[DFT-r2SCAN] AlTi2Ho (P-1), no spin: formation energy = -0.22 eV per atom
[r²SCAN+U] WNi2O6 (P-1): mean atomic volume = 10.6 Å³/atom